Calculated properties

With DFT-PBEsol, we obtain for beryllium interstitial migration in IGZO (P2/m, No. 10) (with its cations ordered, path: the lowest for long-range travel along one line, charge +2) (remark: a rival form or path lies close; not checked against measurements) a migration volume (positive if pressure raises the barrier) of 2.5 Å3, a ∂E_m/∂ε_biax in the (001) plane, tensile strain positive of -127 meV/% and a strain sensitivity of the diffusion (migration) barrier, ∂E_m/∂ε, uniaxial stress along [100], tension positive of -43 meV/%.

Calculations on As migration by the interstitial mechanism in Si2N2O (Cmc21) (path: the lowest for long-range travel along one line, charge -1) with hybrid DFT (HSE06) (remark: a rival form or path lies close; not checked against measurements) yield a migration volume (positive if pressure raises the barrier) of 9.8 Å3, a ∂E_m/∂ε_biax in the (001) plane, tensile strain positive of -150 meV/% and a strain sensitivity of the diffusion (migration) barrier, ∂E_m/∂ε, uniaxial stress along [100], tension positive of -16 meV/%.